1. KO$_{3}$Br [R3m, rhombohedral], -2% biaxial strain in the (0001) plane: PBE+D3 effective mass of electrons 0.70 m0
2. zinc-blende GaAs [F-43m], -3% biaxial strain in the (001) plane: DFT-LDA effective mass of electrons 0.04 m0; vs measured: unstrained GaAs (zincblende, F-43m): electron mass 0.065 m_e (300 K)
3. ScAlN2 [P4/mmm], +1.5% shear strain between [100] and [001]: optB86b-vdW effective mass of electrons 0.23 m0
4. zirconium(IV) chloride [P2/c, monoclinic], at 1.5 GPa: PBE+D3(BJ) effective mass of electrons 2.25 m0
5. CuInBr$_{4}$ [C2/m, monoclinic]: PBE+D3(BJ) effective mass of electrons 0.39 m0
6. LiAsNF [R3m]: r²SCAN+D3(BJ) effective mass of electrons 0.63 m0
7. Zn5S3SeTe [Imm2], -1.5% biaxial strain in the (001) plane: LAK effective mass of electrons 0.18 m0
8. ordered CdS$_{0.625}$Se$_{0.375}$ [P3m1, trigonal]: WC effective mass of electrons 0.09 m0
9. 10H-zinc(II) sulfide [P6$_{3}$mc, hexagonal]: PW91 effective mass of electrons 0.18 m0; vs measured: ZnS (phase not stated): electron mass 0.28 m_e (at Γ)
10. Pb$_{6}$SeTe$_{5}$ [C2/m, monoclinic]: DFT (PBEsol) (remark: doubtful) effective mass of electrons 0.13 m0
11. InBGaAl2N5 [R3m]: optB88-vdW effective mass of electrons 0.29 m0
12. Pb$_{2}$BiNbO$_{6}$ [Pmm2, orthorhombic], at 4 GPa: r²SCAN+rVV10 effective mass of electrons 0.48 m0
13. Ge3SiO8 [P2/m], +2% biaxial strain in the (100) plane, other dimensions held: PW91 effective mass of electrons 0.22 m0
14. Ca$_{6}$N$_{2}$PAs [P4/mmm, tetragonal]: DFT (PBEsol) effective mass of electrons 0.25 m0
15. Ga2AlP3 [Cc]: DFT (PBEsol) (remark: doubtful) effective mass of electrons 0.33 m0
16. ordered W$_{0.5}$Mo$_{0.5}$O$_{2}$ [P-6m2, hexagonal], -1% biaxial strain in the (0001) plane: optB88-vdW effective mass of electrons 0.68 m0